Compound & Symmetry & System & Theory & Remark & Result \\
\hline
CoLiAs & P4/nmm, no. 129 & Ga replacing Li, 25% Ga & WC & - & density of states within about 0.4 eV of the Fermi energy 0.630 states/eV per atom; spin polarization near the Fermi level 12.82 %; total spin magnetic moment of the cell 1.405 Bohr magnetons; largest on-site spin moment 0.329 Bohr magnetons \\
Al6NbTi & C2/m, no. 12 & neutral Al vacancy (next to 8 Al, 1 Nb and 3 Ti), 24-atom cell, from the pure elements & PW91 & doubtful: it includes the strain energy of another functional's geometry & formation enthalpy 2.56 eV \\
VScGe4 & F222, no. 22 & - & SevenNet-0 (machine-learned potential) & - & bulk modulus K 105 GPa \\
(001) B20 manganese monogermanide surface & - & 4.6 Å film & LDA & - & specific surface energy 1.84 J m-2 \\